Relaxed structures from a DFT study of atomic H adsorbed on Ru/Si-terminated CsCl-type RuSi(110) precovered with 10.3 O per nm²

They can include metastable forms and reference structures, such as a clean host or a free molecule. Learned potentials proposed many of the starting structures, and made any amorphous part.

A slab (O10Ru32Si32), relaxed in rev-vdW-DF2 with the first 32 atoms held:
74
Lattice="10.1525 0 0 -3.3842 9.5719 0 0 0 22.5" pbc="T T F"
Ru 0.846 1.196 6
Si 3.384 1.196 6
Ru 5.922 1.196 6
Si 8.46 1.196 6
Si 0 3.59 6
Ru 2.538 3.59 6
Si 5.076 3.59 6
Ru 7.614 3.59 6
Ru -0.846 5.982 6
Si 1.692 5.982 6
Ru 4.23 5.982 6
Si 6.768 5.982 6
Si -1.692 8.375 6
Ru 0.846 8.375 6
Si 3.384 8.375 6
Ru 5.922 8.375 6
Si 0 0 8.072
Ru 2.538 0 8.072
Si 5.076 0 8.072
Ru 7.614 0 8.072
Ru -0.846 2.393 8.072
Si 1.692 2.393 8.072
Ru 4.23 2.393 8.072
Si 6.768 2.393 8.072
Si -1.692 4.786 8.072
Ru 0.846 4.786 8.072
Si 3.384 4.786 8.072
Ru 5.922 4.786 8.072
Ru -2.538 7.179 8.072
Si 0 7.179 8.072
Ru 2.538 7.179 8.072
Si 5.076 7.179 8.072
Ru 2.542 3.575 10.021
Ru 4.204 5.989 10.038
Ru 0.805 8.357 9.995
Ru 5.914 8.378 10.032
Ru 0.852 1.19 10.059
Ru 5.896 1.16 10.077
Si 8.508 1.173 10.072
Si 0.079 3.585 10.118
Si 5.053 3.612 10.114
Ru 7.589 3.561 10.094
Ru -0.811 5.913 10.141
Si 3.408 8.349 10.122
Si 3.347 1.204 10.184
Si 1.741 6.018 10.179
Si 6.735 6.016 10.155
Si -1.703 8.434 10.184
Ru 4.252 2.449 12.043
Ru 5.87 4.823 12.036
Ru 7.649 0.099 12.056
Ru -0.847 2.406 12.074
Ru 0.994 4.757 12.113
Ru -2.526 7.213 12.082
Ru 2.384 7.413 12.11
Ru -0.596 9.44 12.183
Si 5.198 0.259 12.333
Si -0.023 6.991 12.348
Si 6.81 2.609 12.441
Si 8.422 4.876 12.464
Si 3.402 4.753 12.894
O 9.321 0.649 13.111
O 0.802 2.948 13.112
O 4.135 7.945 13.141
Si 2.14 1.977 13.27
O 5.974 1.47 13.45
Si 5.517 7.068 13.432
O 7.536 3.797 13.514
O -0.705 5.801 13.513
Si -3.01 9.116 13.538
O 4.668 5.587 13.814
O 3.201 3.221 13.854
O 1.547 0.644 14.187
O 6.301 8.062 14.588

A slab (O10Ru32Si32), relaxed in rev-vdW-DF2 with the first 32 atoms held:
74
Lattice="10.1525 0 0 -3.3842 9.5719 0 0 0 22.5" pbc="T T F"
Ru 0.846 1.196 6
Si 3.384 1.196 6
Ru 5.922 1.196 6
Si 8.46 1.196 6
Si 0 3.59 6
Ru 2.538 3.59 6
Si 5.076 3.59 6
Ru 7.614 3.59 6
Ru -0.846 5.982 6
Si 1.692 5.982 6
Ru 4.23 5.982 6
Si 6.768 5.982 6
Si -1.692 8.375 6
Ru 0.846 8.375 6
Si 3.384 8.375 6
Ru 5.922 8.375 6
Si 0 0 8.072
Ru 2.538 0 8.072
Si 5.076 0 8.072
Ru 7.614 0 8.072
Ru -0.846 2.393 8.072
Si 1.692 2.393 8.072
Ru 4.23 2.393 8.072
Si 6.768 2.393 8.072
Si -1.692 4.786 8.072
Ru 0.846 4.786 8.072
Si 3.384 4.786 8.072
Ru 5.922 4.786 8.072
Ru -2.538 7.179 8.072
Si 0 7.179 8.072
Ru 2.538 7.179 8.072
Si 5.076 7.179 8.072
Ru 0.836 1.201 10.028
Ru 5.938 1.209 10.002
Ru 4.213 5.979 10.039
Si 8.486 1.171 10.116
Si 0.054 3.569 10.083
Ru 2.551 3.574 10.063
Ru 7.585 3.611 10.139
Ru -0.843 5.943 10.061
Si 1.713 5.938 10.076
Si 6.706 6.008 10.149
Si -1.722 8.427 10.123
Ru 0.86 8.379 10.08
Ru 5.893 8.381 10.059
Si 3.389 1.239 10.152
Si 5.05 3.637 10.198
Si 3.409 8.419 10.218
Ru 2.422 7.06 12.03
Ru -2.461 7.198 12.013
Ru 2.551 0.027 12.064
Ru 4.485 2.255 12.126
Ru -0.811 2.478 12.075
Ru 0.865 4.776 12.102
Ru 7.543 0.333 12.164
Ru 5.848 4.916 12.209
Si 1.686 9.433 12.252
Si 6.891 2.713 12.393
Si -1.602 4.99 12.452
Si 0.041 7.328 12.511
Si 5.498 7.116 12.992
O 0.854 3.016 13.103
Si 3.787 4.312 13.136
O 4.083 7.935 13.078
O 9.319 0.774 13.158
O 2.489 5.322 13.232
Si 2.082 1.914 13.512
O 7.664 3.931 13.498
O -0.839 6.212 13.509
O 1.002 8.364 13.532
Si -2.817 9.501 13.49
O 6.627 8.02 13.944
O 3.281 2.963 14.096
O 1.305 0.926 14.651

A slab (O10Ru32Si32), relaxed in rev-vdW-DF2 with the first 32 atoms held:
74
Lattice="10.1525 0 0 -3.3842 9.5719 0 0 0 22.5" pbc="T T F"
Ru 0.846 1.196 6
Si 3.384 1.196 6
Ru 5.922 1.196 6
Si 8.46 1.196 6
Si 0 3.59 6
Ru 2.538 3.59 6
Si 5.076 3.59 6
Ru 7.614 3.59 6
Ru -0.846 5.982 6
Si 1.692 5.982 6
Ru 4.23 5.982 6
Si 6.768 5.982 6
Si -1.692 8.375 6
Ru 0.846 8.375 6
Si 3.384 8.375 6
Ru 5.922 8.375 6
Si 0 0 8.072
Ru 2.538 0 8.072
Si 5.076 0 8.072
Ru 7.614 0 8.072
Ru -0.846 2.393 8.072
Si 1.692 2.393 8.072
Ru 4.23 2.393 8.072
Si 6.768 2.393 8.072
Si -1.692 4.786 8.072
Ru 0.846 4.786 8.072
Si 3.384 4.786 8.072
Ru 5.922 4.786 8.072
Ru -2.538 7.179 8.072
Si 0 7.179 8.072
Ru 2.538 7.179 8.072
Si 5.076 7.179 8.072
Ru 0.838 1.207 10.026
Ru 5.921 1.175 10.033
Ru -0.838 5.983 10.007
Ru 4.223 5.992 10.015
Ru 5.912 8.383 10.027
Si 8.485 1.16 10.115
Si 0.026 3.592 10.142
Ru 2.538 3.599 10.054
Ru 7.583 3.567 10.07
Si 1.722 5.963 10.127
Ru 0.86 8.414 10.06
Si 3.424 8.36 10.139
Si 3.367 1.239 10.189
Si 5.047 3.58 10.156
Si 6.761 5.988 10.18
Si -1.718 8.39 10.161
Ru 4.397 2.289 12.145
Ru 9.26 2.412 12.065
Ru 0.876 4.838 12.112
Ru 5.845 4.828 12.065
Ru -2.493 7.175 12.144
Ru 2.487 7.158 12.051
Ru -0.864 9.542 12.08
Ru 7.462 0.178 12.158
Si 1.516 9.458 12.318
Si 6.838 2.695 12.357
Si -0.113 7.072 12.847
Si 3.47 4.704 12.857
Si -1.715 5.061 12.964
O 9.226 0.659 13.127
O 0.77 3.017 13.056
O 4.092 7.928 13.094
Si 2.115 2.063 13.241
Si 5.508 7.083 13.456
O 1.001 8.17 13.55
O 7.74 3.67 13.625
Si -3.088 9.148 13.558
O 4.702 5.596 13.839
O 3.164 3.269 13.886
O -0.391 5.686 13.888
O 1.474 0.716 14.128
O 6.194 8.131 14.609

A slab (O10Ru32Si32), relaxed in rev-vdW-DF2 with the first 32 atoms held:
74
Lattice="10.1525 0 0 -3.3842 9.5719 0 0 0 22.5" pbc="T T F"
Ru 0.846 1.196 6
Si 3.384 1.196 6
Ru 5.922 1.196 6
Si 8.46 1.196 6
Si 0 3.59 6
Ru 2.538 3.59 6
Si 5.076 3.59 6
Ru 7.614 3.59 6
Ru -0.846 5.982 6
Si 1.692 5.982 6
Ru 4.23 5.982 6
Si 6.768 5.982 6
Si -1.692 8.375 6
Ru 0.846 8.375 6
Si 3.384 8.375 6
Ru 5.922 8.375 6
Si 0 0 8.072
Ru 2.538 0 8.072
Si 5.076 0 8.072
Ru 7.614 0 8.072
Ru -0.846 2.393 8.072
Si 1.692 2.393 8.072
Ru 4.23 2.393 8.072
Si 6.768 2.393 8.072
Si -1.692 4.786 8.072
Ru 0.846 4.786 8.072
Si 3.384 4.786 8.072
Ru 5.922 4.786 8.072
Ru -2.538 7.179 8.072
Si 0 7.179 8.072
Ru 2.538 7.179 8.072
Si 5.076 7.179 8.072
Ru 0.829 1.208 10.018
Ru 2.529 3.6 10.027
Ru 0.855 8.369 10.008
Ru 5.909 8.38 10.027
Si 3.354 1.189 10.129
Ru 5.972 1.233 10.059
Si 8.494 1.181 10.121
Si 0.026 3.563 10.121
Ru 7.59 3.607 10.089
Ru -0.864 5.924 10.059
Si 1.705 5.968 10.124
Ru 4.218 5.991 10.053
Si -1.695 8.405 10.129
Si 3.402 8.368 10.124
Si 5.056 3.643 10.184
Si 6.711 5.983 10.184
Ru 4.216 2.31 12.019
Ru -2.465 7.219 12.019
Ru 7.579 0.01 12.079
Ru 0.823 4.816 12.079
Ru 2.486 7.216 12.114
Ru -0.816 9.549 12.128
Ru 9.132 2.516 12.162
Ru 5.996 4.733 12.281
Si 6.562 2.257 12.392
Si -1.634 5.025 12.393
Si 1.482 9.482 12.948
Si 0.011 7.404 12.951
O 9.223 0.688 13.093
O 0.733 3.039 13.093
Si 3.805 4.36 13.129
O 2.522 5.413 13.119
Si 5.618 6.923 13.13
O 4.198 7.782 13.118
Si 1.958 1.938 13.514
Si -2.867 9.471 13.515
O 5.984 1.004 13.621
O -0.643 5.983 13.623
O 3.151 3.035 14.035
O 6.649 7.981 14.036
O 1.255 8.085 13.951
O 1.126 0.998 14.648

A slab (HO10Ru32Si32), relaxed in rev-vdW-DF2 with the first 32 atoms held:
75
Lattice="10.1525 0 0 -3.3842 9.5719 0 0 0 22.5" pbc="T T F"
Ru 0.846 1.196 6
Si 3.384 1.196 6
Ru 5.922 1.196 6
Si 8.46 1.196 6
Si 0 3.59 6
Ru 2.538 3.59 6
Si 5.076 3.59 6
Ru 7.614 3.59 6
Ru -0.846 5.982 6
Si 1.692 5.982 6
Ru 4.23 5.982 6
Si 6.768 5.982 6
Si -1.692 8.375 6
Ru 0.846 8.375 6
Si 3.384 8.375 6
Ru 5.922 8.375 6
Si 0 0 8.072
Ru 2.538 0 8.072
Si 5.076 0 8.072
Ru 7.614 0 8.072
Ru -0.846 2.393 8.072
Si 1.692 2.393 8.072
Ru 4.23 2.393 8.072
Si 6.768 2.393 8.072
Si -1.692 4.786 8.072
Ru 0.846 4.786 8.072
Si 3.384 4.786 8.072
Ru 5.922 4.786 8.072
Ru -2.538 7.179 8.072
Si 0 7.179 8.072
Ru 2.538 7.179 8.072
Si 5.076 7.179 8.072
Ru 0.835 1.204 10.017
Ru 2.528 3.604 10.036
Ru 0.853 8.37 10.007
Ru 5.906 8.38 10.035
Si 3.35 1.186 10.123
Ru 5.979 1.234 10.055
Si 8.494 1.174 10.113
Si 0.032 3.565 10.113
Ru 7.569 3.621 10.13
Ru -0.863 5.917 10.056
Si 1.706 5.971 10.126
Ru 4.235 5.979 10.073
Si -1.693 8.411 10.122
Si 3.399 8.366 10.126
Si 5.041 3.63 10.17
Si 6.718 6.002 10.17
Ru 4.218 2.291 12.008
Ru -2.447 7.225 12.008
Ru 7.584 0.017 12.083
Ru 0.819 4.809 12.084
Ru 2.478 7.221 12.121
Ru -0.808 9.543 12.135
Ru 9.16 2.496 12.154
Si 6.569 2.254 12.341
Si -1.629 5.02 12.343
Ru 6.005 4.726 12.399
Si 0.01 7.412 12.979
Si 1.473 9.48 12.977
O 9.242 0.687 13.084
O 0.74 3.022 13.083
Si 3.758 4.332 13.063
O 2.509 5.419 13.125
Si 5.629 6.976 13.066
O 4.188 7.792 13.125
Si 1.971 1.926 13.528
Si -2.852 9.464 13.529
O 5.967 1.025 13.612
O -0.669 5.991 13.614
O 3.141 3.044 14.042
H 6.371 4.46 13.965
O 6.637 7.988 14.045
O 1.266 8.076 13.975
O 1.126 0.998 14.661

A slab (HO10Ru32Si32), relaxed in rev-vdW-DF2 with the first 32 atoms held:
75
Lattice="10.1525 0 0 -3.3842 9.5719 0 0 0 22.5" pbc="T T F"
Ru 0.846 1.196 6
Si 3.384 1.196 6
Ru 5.922 1.196 6
Si 8.46 1.196 6
Si 0 3.59 6
Ru 2.538 3.59 6
Si 5.076 3.59 6
Ru 7.614 3.59 6
Ru -0.846 5.982 6
Si 1.692 5.982 6
Ru 4.23 5.982 6
Si 6.768 5.982 6
Si -1.692 8.375 6
Ru 0.846 8.375 6
Si 3.384 8.375 6
Ru 5.922 8.375 6
Si 0 0 8.072
Ru 2.538 0 8.072
Si 5.076 0 8.072
Ru 7.614 0 8.072
Ru -0.846 2.393 8.072
Si 1.692 2.393 8.072
Ru 4.23 2.393 8.072
Si 6.768 2.393 8.072
Si -1.692 4.786 8.072
Ru 0.846 4.786 8.072
Si 3.384 4.786 8.072
Ru 5.922 4.786 8.072
Ru -2.538 7.179 8.072
Si 0 7.179 8.072
Ru 2.538 7.179 8.072
Si 5.076 7.179 8.072
Ru -0.854 6.005 10.006
Ru 0.831 8.387 10.014
Ru 0.841 1.228 10.064
Si 3.322 1.193 10.134
Ru 5.936 1.154 10.069
Si 8.467 1.156 10.084
Si -0.009 3.564 10.133
Si 5.07 3.58 10.133
Ru 7.581 3.604 10.075
Ru 4.247 5.977 10.054
Si 3.42 8.347 10.086
Ru 5.941 8.368 10.064
Ru 2.539 3.66 10.18
Si 1.684 5.969 10.225
Si 6.746 5.982 10.18
Si -1.741 8.402 10.165
Ru 4.261 2.281 12.043
Si 0.12 7.103 11.998
Ru 9.177 2.307 12.082
Ru 0.516 4.71 12.123
Ru -2.383 7.034 12.093
Ru 2.535 7.434 12.104
Ru -0.697 9.437 12.123
Ru 4.235 9.539 12.103
Si 5.106 0.051 12.304
Ru 5.802 4.761 12.256
Si 3.368 4.482 12.507
Si 6.64 2.316 12.708
Si 8.015 4.401 13.008
O 9.316 0.521 13.074
O 2.276 5.585 13.091
Si 5.586 6.917 13.118
Si 1.976 1.969 13.191
O 0.616 2.899 13.175
O 4.234 7.824 13.294
Si -2.849 9.171 13.257
O 5.697 1.151 13.568
O -1.046 5.428 13.612
O 3.066 3.147 13.699
O 7.802 2.913 13.845
H 5.729 4.574 13.88
O 6.729 7.791 14.081
O 1.562 0.626 14.178

A slab (HO10Ru32Si32), relaxed in rev-vdW-DF2 with the first 32 atoms held:
75
Lattice="10.1525 0 0 -3.3842 9.5719 0 0 0 22.5" pbc="T T F"
Ru 0.846 1.196 6
Si 3.384 1.196 6
Ru 5.922 1.196 6
Si 8.46 1.196 6
Si 0 3.59 6
Ru 2.538 3.59 6
Si 5.076 3.59 6
Ru 7.614 3.59 6
Ru -0.846 5.982 6
Si 1.692 5.982 6
Ru 4.23 5.982 6
Si 6.768 5.982 6
Si -1.692 8.375 6
Ru 0.846 8.375 6
Si 3.384 8.375 6
Ru 5.922 8.375 6
Si 0 0 8.072
Ru 2.538 0 8.072
Si 5.076 0 8.072
Ru 7.614 0 8.072
Ru -0.846 2.393 8.072
Si 1.692 2.393 8.072
Ru 4.23 2.393 8.072
Si 6.768 2.393 8.072
Si -1.692 4.786 8.072
Ru 0.846 4.786 8.072
Si 3.384 4.786 8.072
Ru 5.922 4.786 8.072
Ru -2.538 7.179 8.072
Si 0 7.179 8.072
Ru 2.538 7.179 8.072
Si 5.076 7.179 8.072
Ru 0.797 1.231 10.017
Ru 2.537 3.596 10.044
Ru 5.916 8.374 10.044
Si 3.327 1.245 10.111
Ru 5.957 1.194 10.108
Si 8.479 1.178 10.12
Si 0.023 3.579 10.122
Ru 7.594 3.603 10.098
Si 1.729 5.938 10.089
Ru -0.834 5.95 10.107
Ru 4.241 5.975 10.065
Si -1.757 8.413 10.112
Si 3.439 8.356 10.089
Si 5.045 3.636 10.175
Si 6.714 5.996 10.174
Ru 0.851 8.371 10.171
H 1.06 1.042 11.771
Ru 4.228 2.314 12.035
Ru -2.463 7.205 12.035
Ru 2.417 0.085 12.108
Ru 0.872 4.817 12.089
Ru 2.557 7.166 12.115
Ru 4.215 9.542 12.091
Ru 9.118 2.519 12.176
Si 6.615 2.29 12.339
Ru 6.005 4.728 12.287
Si -1.643 4.963 12.334
Si 0.041 7.277 12.43
Si 1.614 9.503 12.43
O 9.189 0.675 13.181
O 0.73 3.075 13.174
Si 3.843 4.35 13.191
O 2.566 5.413 13.169
Si 5.642 6.894 13.188
O 4.215 7.745 13.163
O 5.788 1.103 13.456
O -0.803 6.141 13.453
O 0.583 8.563 13.496
Si 1.946 1.995 13.583
Si -2.922 9.462 13.587
O 3.174 3.036 14.101
O 6.657 7.958 14.105
O 1.172 0.967 14.685

A slab (HO10Ru32Si32), relaxed in rev-vdW-DF2 with the first 32 atoms held:
75
Lattice="10.1525 0 0 -3.3842 9.5719 0 0 0 22.5" pbc="T T F"
Ru 0.846 1.196 6
Si 3.384 1.196 6
Ru 5.922 1.196 6
Si 8.46 1.196 6
Si 0 3.59 6
Ru 2.538 3.59 6
Si 5.076 3.59 6
Ru 7.614 3.59 6
Ru -0.846 5.982 6
Si 1.692 5.982 6
Ru 4.23 5.982 6
Si 6.768 5.982 6
Si -1.692 8.375 6
Ru 0.846 8.375 6
Si 3.384 8.375 6
Ru 5.922 8.375 6
Si 0 0 8.072
Ru 2.538 0 8.072
Si 5.076 0 8.072
Ru 7.614 0 8.072
Ru -0.846 2.393 8.072
Si 1.692 2.393 8.072
Ru 4.23 2.393 8.072
Si 6.768 2.393 8.072
Si -1.692 4.786 8.072
Ru 0.846 4.786 8.072
Si 3.384 4.786 8.072
Ru 5.922 4.786 8.072
Ru -2.538 7.179 8.072
Si 0 7.179 8.072
Ru 2.538 7.179 8.072
Si 5.076 7.179 8.072
Ru 0.824 1.22 10
Ru -0.788 6.009 10.011
Ru 4.244 5.991 10.004
Ru 5.942 8.367 10.04
Si 8.459 1.131 10.085
Si 3.332 1.2 10.127
Ru 5.974 1.206 10.094
Ru 2.54 3.634 10.079
Si 5.057 3.572 10.127
Ru 7.614 3.656 10.12
Si 3.406 8.338 10.12
Si 0.002 3.584 10.155
Si 1.683 5.942 10.158
Si 6.71 5.963 10.223
Si -1.769 8.34 10.156
Ru 0.85 8.424 10.15
H 1.076 0.988 11.77
Ru 4.16 2.305 12.026
Ru 9.169 2.214 12.083
Ru 0.7 4.718 12.139
Ru -2.374 6.982 12.075
Ru 2.573 7.139 12.051
Ru -1.002 9.551 12.104
Ru 5.666 4.8 12.154
Si 0.075 7.064 12.202
Ru 4.227 9.434 12.166
Si 6.447 1.928 12.549
Si 3.134 4.489 12.525
Si 1.445 9.275 12.478
Si 7.952 4.232 12.576
O 9.257 0.484 13.185
O 0.611 2.949 13.192
O -1.232 5.313 13.341
Si 5.625 6.838 13.284
O 4.215 7.708 13.281
O 5.365 0.956 13.521
O 0.411 8.275 13.462
Si 1.883 1.916 13.562
O 7.069 3.12 13.587
Si -2.837 9.306 13.634
O 3.045 3.125 13.781
O 6.755 7.802 14.163
O 1.204 0.877 14.716

A slab (HO10Ru32Si32), relaxed in rev-vdW-DF2 with the first 32 atoms held:
75
Lattice="10.1525 0 0 -3.3842 9.5719 0 0 0 22.5" pbc="T T F"
Ru 0.846 1.196 6
Si 3.384 1.196 6
Ru 5.922 1.196 6
Si 8.46 1.196 6
Si 0 3.59 6
Ru 2.538 3.59 6
Si 5.076 3.59 6
Ru 7.614 3.59 6
Ru -0.846 5.982 6
Si 1.692 5.982 6
Ru 4.23 5.982 6
Si 6.768 5.982 6
Si -1.692 8.375 6
Ru 0.846 8.375 6
Si 3.384 8.375 6
Ru 5.922 8.375 6
Si 0 0 8.072
Ru 2.538 0 8.072
Si 5.076 0 8.072
Ru 7.614 0 8.072
Ru -0.846 2.393 8.072
Si 1.692 2.393 8.072
Ru 4.23 2.393 8.072
Si 6.768 2.393 8.072
Si -1.692 4.786 8.072
Ru 0.846 4.786 8.072
Si 3.384 4.786 8.072
Ru 5.922 4.786 8.072
Ru -2.538 7.179 8.072
Si 0 7.179 8.072
Ru 2.538 7.179 8.072
Si 5.076 7.179 8.072
Ru 0.828 1.208 10.053
Ru 5.942 1.187 10.098
Si 8.496 1.18 10.104
Si 0.023 3.562 10.107
Ru 2.524 3.58 10.06
Ru 7.611 3.591 10.072
Si 1.744 5.935 10.066
Ru -0.836 5.968 10.096
Ru 4.252 5.967 10.053
Si 3.447 8.344 10.068
Ru 5.927 8.39 10.058
Si 3.328 1.224 10.152
Si 5.019 3.617 10.152
Si 6.724 6.025 10.151
Si -1.738 8.419 10.155
Ru 0.796 8.411 10.183
Ru 4.263 2.356 12.051
Ru 0.857 4.835 12.057
Ru -2.495 7.158 12.052
Ru 2.508 7.202 12.056
Ru 4.208 9.553 12.067
Ru 2.398 0.097 12.203
Ru 9.151 2.481 12.17
Ru 6.063 4.685 12.229
Si 6.678 2.292 12.27
Si -1.625 4.897 12.26
Si -0.029 7.304 12.445
Si 1.564 9.552 12.443
Si 2.094 2.255 13.043
O 2.536 5.444 13.038
O 4.18 7.763 13.031
Si -3.107 9.231 13.07
O 0.693 3.103 13.236
O 9.157 0.692 13.259
O 5.825 1.146 13.426
O -0.821 6.075 13.424
Si 3.957 4.646 13.506
Si 5.401 6.682 13.508
O 0.647 8.513 13.538
H 6.466 4.393 13.784
O 3.239 3.174 13.978
O 6.553 7.842 13.992
O 4.513 5.782 14.635
